DFT results

Within PBEsol, zinc-blende GaN (F-43m) is found to have a length of lattice vector a of 4.498 angstrom, a ρ of 6.111 g/cm^3, a nearest-neighbor distance averaged over all atoms of 1.948 angstrom and a Ga–neighbour distance averaged over the 4 closest atoms of 1.948 angstrom. When it is measured, a = 4.5 Å (cubic) and the density is 6.095 g/cm³ (zincblende).
Ba2ZrRuO6 (C2/m) was studied in PBE, where its length of lattice vector a equals 11.03 angstrom, its b equals 3.303 angstrom, its c-axis length equals 7.906 angstrom, its ρ equals 6.489 g/cm^3, its nearest-neighbor distance averaged over all atoms equals 2.190 angstrom and its interaxial angle β in the conventional cell equals 90.59 degrees.
Within PBEsol, TiNbAl6 (Cmmm) is found to have a length of lattice vector a of 5.396 angstrom, a b of 8.570 angstrom and a c-axis length of 5.395 angstrom.
Within PBEsol, Cu3In2AlO6 (C2/m) is found to have a length of lattice vector a of 14.87 angstrom, a b of 3.131 angstrom, a c-axis length of 6.731 angstrom, a ρ of 6.079 g/cm^3, a nearest-neighbor distance averaged over all atoms of 1.896 angstrom and an interaxial angle β in the conventional cell of 108.6 degrees.
Within r²SCAN, Cd_In in Mg5In (P-62m) (1 out of 6) is found to have a length of lattice vector a of 5.510 angstrom, a c-axis length of 5.071 angstrom, an average distance from the dopant site to its 12 nearest neighbors of 3.136 angstrom and a relative change in volume per atom of -0.612 %.
Within rVV10, Ge2SbGaTe5 (P3m1) is found to have a length of lattice vector a of 4.272 angstrom, a c-axis length of 17.07 angstrom, a ρ of 6.001 g/cm^3, a nearest-neighbor distance averaged over all atoms of 2.965 angstrom and a Ge–neighbour distance averaged over the 6 closest atoms of 3.027 angstrom.
Within PBEsol, Ga substituting for Si (next to 1 Si and 3 Sn) in Sn2GeSi (P3m1) (12.5% Ga) is found to have a length of lattice vector a of 4.246 angstrom, a c-axis length of 14.21 angstrom, an average distance from the dopant site to its 4 nearest neighbors of 2.542 angstrom and a relative change in volume per atom of 0.284 %.
Bi_Nb (site 3 of 3) in Nb5MoN6 (P-6m2) (5% Bi doping) was studied in LDA, where its length of lattice vector a equals 2.951 angstrom, its c-axis length equals 16.51 angstrom, its average distance from the dopant site to its 6 nearest neighbors equals 2.379 angstrom and its relative change in volume per atom equals 1.897 %.
S_N (next to 1 Al and 5 Sc) in ordered Sc0.75Al0.25N (Cmmm) (1 out of 16) was studied in r²SCAN, where its length of lattice vector a equals 6.299 angstrom, its b equals 8.914 angstrom, its c-axis length equals 3.158 angstrom, its average distance from the dopant site to its 6 nearest neighbors equals 2.390 angstrom and its relative change in volume per atom equals 3.414 %.
SnGe3Si2N8 (R3m) was studied in PBEsol, where its length of lattice vector a equals 5.824 angstrom and its c-axis length equals 14.22 angstrom.
N_O (next to 3 Cu and 1 Zn) in CuZnO2 (P3m1) (1 out of 18) was studied in PBEsol, where its length of lattice vector a equals 3.176 angstrom, its c-axis length equals 5.257 angstrom, its average distance from the dopant site to its 4 nearest neighbors equals 1.870 angstrom and its relative change in volume per atom equals -0.346 %.
Within PBEsol, ordered Sn0.25Si0.75 (P-4m2) is found to have a length of lattice vector a of 4.026 angstrom and a c-axis length of 5.737 angstrom.
Within r²SCAN, Se_As (site 1 of 4) in ordered In0.6Al0.4P0.2As0.8 (Cm) (1 out of 12) is found to have a length of lattice vector a of 7.264 angstrom, a b of 4.180 angstrom, a c-axis length of 17.16 angstrom, an average distance from the dopant site to its 4 nearest neighbors of 2.602 angstrom and a relative change in volume per atom of 0.685 %.
Within r²SCAN, ordered In0.5GaAl0.5O3 (R3) is found to have a length of lattice vector a of 5.072 angstrom and a c-axis length of 13.65 angstrom.
Within PBEsol, ordered CsCl0.5Br0.5 (P4/mmm) (with +1.2% equibiaxial strain applied parallel to (001)) is found to have a length of lattice vector a of 4.203 angstrom and a c-axis length of 8.262 angstrom.
Y2Sc2AlN5 (R3m) was studied in PBEsol, where its length of lattice vector a equals 3.230 angstrom and its c-axis length equals 39.27 angstrom.
Within PBE, Mn_Si in ordered Si0.5Ge0.5 (P-6m2) (1 out of 18) is found to have a length of lattice vector a of 3.960 angstrom, a c-axis length of 6.524 angstrom, an average distance from the dopant site to its 4 nearest neighbors of 2.423 angstrom and a relative change in volume per atom of 0.368 %.
CsKMnH6 (F-43m) was studied in PBEsol, where its length of lattice vector a equals 8.492 angstrom, its ρ equals 2.527 g/cm^3, its nearest-neighbor distance averaged over all atoms equals 1.956 angstrom and its minimum interatomic distance equals 1.647 angstrom.
Within PBE, MgZnO2 (Pmc21) is found to have a length of lattice vector a of 3.305 angstrom, a b of 5.677 angstrom, a c-axis length of 5.233 angstrom, a ρ of 4.116 g/cm^3, a nearest-neighbor distance averaged over all atoms of 1.988 angstrom and a minimum interatomic distance of 1.980 angstrom.
B_Si (site 7 of 10) in GeCSi10 (P1) (1 out of 30) was studied in r²SCAN, where its length of lattice vector a equals 3.713 angstrom, its b equals 7.411 angstrom, its c-axis length equals 8.317 angstrom, its average distance from the dopant site to its 4 nearest neighbors equals 2.082 angstrom and its relative change in volume per atom equals -2.629 %.
ordered CuS0.5Se0.5 (P3m1) was studied in PBE, where its length of lattice vector a equals 3.886 angstrom and its c-axis length equals 17.12 angstrom.
KIF4 (Fmmm) was studied in r²SCAN, where its length of lattice vector a equals 8.920 angstrom and its b equals 8.921 angstrom.
Within PBE, Y3Sc2InN6 (P3m1) is found to have a length of lattice vector a of 3.372 angstrom and a c-axis length of 16.29 angstrom.
NiCo2S4 (I41/amd) was studied in PBEsol, where its length of lattice vector a equals 6.500 angstrom and its c-axis length equals 9.209 angstrom.